DFT results

Formula & Space group & Case & Functional & a-axis lattice constant [Å] & Lattice constant c [Å] & ρ [g/cm3] & Mean nearest-neighbour distance [Å] & Shortest Se nearest-neighbour distance [Å] & Longest Se–neighbour distance in the first coordination sphere [Å] \\
\hline
SeV3 & I-42m & ε_[001] = +1.5%, uniaxial & r2SCAN & 9.546 & 4.808 & 7.028 & 2.435 & 2.464 & 2.481 \\